Simulation summary

With r2SCAN+rVV10, we obtain for acetic acid adsorbed on chlorinated monoclinic HfO2(-111), with 2.3 terminal Cl and 6.9 bridging Cl per nm² (coverage 0.76 per nm², intact) a length of the shortest adsorbate-to-surface O-Hf bond of 2.24 Å, a shortest hydrogen bond donated by the adsorbate's O-H group, H···Cl distance of 2.08 Å, a largest C-O bond length change upon adsorption of -0.053 Å, a largest O-H bond length change upon adsorption of 0.028 Å and a maximum adsorption-induced C–C bond length change of -0.011 Å. With DFT-r2SCAN, we obtain for t-phase HfO₂ (P42/nmc) with 6.25% Al (cation-site basis) and 1.56% compensating O vacancies (O-site basis) (clamped to the polar phase's (111) plane at 0% biaxial strain, in its own lowest orientation, one quasi-random Hf30Al2O63 cell) (remark: not checked against measurements; the tetragonal cell is distorted, and is tetragonal only on average) a shortest axis of the pseudocubic unit cell of 5.056 Å, an intermediate pseudocubic lattice constant of 5.062 Å and a longest pseudocubic lattice constant of 5.216 Å. With r2SCAN on r2SCAN+rVV10 geometries, we obtain for a surface Si atom (bonded to 3 Co and 3 Si, and to F of the adsorbate; level with the adsorbate-free surface's top heavy atom) beside reacted BF3 (split into BF2 (on Co) and F (on Si)) on bare CoSi2(111), ending in a Si-Co-Si trilayer (coverage 0.91 per nm²) (remark: other products may be lower) a ground-state q_Bader(Si) of 1.19 e and a Bader charge of Si with the core hole (hole charge included) of 0.42 e. With harmonic transition-state theory on rev-vdW-DF2, we obtain for the reaction CNH2* → NH2* + C* on Si-terminated PtSi(011) (axes b < a < c) (remark: this method missed its lab check on barriers; the surface itself rearranges; a much lower path may exist) a log10 of the forward rate coefficient in s⁻¹ at 200 °C of -4.8, a log10 of the forward rate coefficient in s⁻¹ at 300 °C of -1.7, a log10 of the forward rate coefficient in s⁻¹ at 400 °C of 0.4 and a log10 of the backward rate constant in site⁻¹ s⁻¹ at 300 °C and unit coverages of -1.1. Calculations on the aqueous cleavage of the Al-O bond of Al(OH)2(H2O)-OSi(OH)3 (a cluster model of a silicate of Al) by water (helped by NH3) (3 further explicit waters, etchant at 1 mol/L, hydrolysis) with ωB97M-V/C-PCM//B3LYP-D4 (remark: this method missed its lab check; the change with temperature is unreliable; the metal has fewer neighbors than in many solids, so may react far more easily than its film; the metal may hold too few waters; ωB97M-V's barriers on metals are below measured ones; forms with a further bridge, which can be much lower, were left out) yield a log10 of the per-bond transition state theory rate in s⁻¹ at 80 °C in 1 M etchant of 0.0. With ωB97M-V/SMD//B3LYP-D4, we obtain for the aqueous cleavage of the Sn-O bond of Sn(OH)3-OGa(OH)2(H2O) (a cluster model of an oxide of In, Ga, Zn or Sn, such as IGZO or ITO) by HF (3 further explicit waters, etchant at 1 mol/L, a path on which the metal first binds the new group) (remark: this method missed its lab check; the metal has fewer neighbors than in many solids, so may react far more easily than its film; the metal may hold too few waters; ωB97M-V's barriers on metals are below measured ones; forms with a further bridge, which can be much lower, were left out) a largest free energy barrier at 25 °C measured from the reactants or any preceding minimum of 52.8 kJ mol⁻¹ and a log10 of the per-bond transition state theory rate in s⁻¹ at 25 °C in 1 M etchant of 3.5. Calculations on AlMe2(OiPr) adsorbed on Si(100)-(2×1), with one F on each dimer atom (coverage 0.85 per nm², intact) with ωB97M-V//r2SCAN+rVV10 (remark: not checked against measurements; counts from the monomer, though the vapour can be largely dimers; at best metastable, as a reacted form is lower in r2SCAN+rVV10) yield an adsorption energy, negative when adsorption is favourable of -1.35 eV. Calculations on the gas-phase dissociation ZrCp(NH2) → ZrCp + NH2 with B2GP-PLYP-D3(BJ)//ωB97X-D3(BJ) (remark: not checked against measurements; a ground state's spin is unsure) yield a D_0 of 4.53 eV. With RPBE//rev-vdW-DF2, we obtain for Ru(0001) with adsorbed Ru(PF₃)₅ (remark: the same calculation in rev-vdW-DF2 missed its lab check) a surface binding energy of the adsorbate, E_b (negative if bound) of 0.42 eV and a formation energy relative to Ru(s), HF(g), PH₃(g) and H₂(g) of -6.25 eV. With PBEsol on r2SCAN+rVV10 geometries, we obtain for the 8-formula-unit BaTiO₃ perovskite supercell with 4 Sn substituted for Ti (one quasi-random cell, stress-free, space group Cc, pseudocubic axes a ≤ b ≤ c) (remark: this method missed its lab check) an optical dielectric constant along the a axis of 5.22, a clamped-ion permittivity along the b axis of 5.19 and a cc component of the high-frequency dielectric tensor ε_∞ of 5.19. With RPBE on rescaled r2SCAN geometries, we obtain for a free-standing 1.48 nm thick (110) film of RuAl in Pm-3m (7 atomic layers, 300 K, current along [001]) (remark: not checked against measurements; functionals differ widely on its moments) a G_ball/W (ΔE_F = -0.2 eV) of 24.0 G₀/nm, a G_ball/W (ΔE_F = -0.1 eV) of 22.8 G₀/nm, a G_ball/W (ΔE_F = +0.1 eV) of 20.7 G₀/nm and a G_ball/W (ΔE_F = +0.2 eV) of 18.4 G₀/nm. Calculations on an O atom (bonded to 1 Ga and 2 Zn at 1.79 to 2.02 Å) in InGaZnO₄ quenched into the amorphous state at 3 K ps⁻¹ (defect-free, quenched sample 7) with r2SCAN with semicore states (remark: such values missed their lab check; a learned potential made the glass) yield a ¹⁷O C_Q of 4.78 MHz.